Computed values

Within r²SCAN, Ca4Cd2AsP3 (space group Cm, monoclinic) is found to have a density of 3.79 g/cm³, an energy relative to competing phases of 1 meV atom⁻¹ and a cohesive energy of 3.45 eV atom⁻¹.

Within r2SCAN+rVV10, Cs3FeO3 (space group P63/m) is found to have a density of 4.56 g/cm³ and a cohesive energy of 3.75 eV atom⁻¹.